{"compound": "single Mo adatom on Cu(111) with 0.25 ML Ga substituted into the top layer", "method": "transition-state theory on PBEsol with r2SCAN+rVV10's prefactor", "remark": "not checked against measurements; the added element's arrangement is assumed", "rate per path of hopping in the easiest direction (25 °C) [s⁻¹]": 8.9e+09, "rate per path of hopping in the easiest direction (100 °C) [s⁻¹]": 2.3e+10}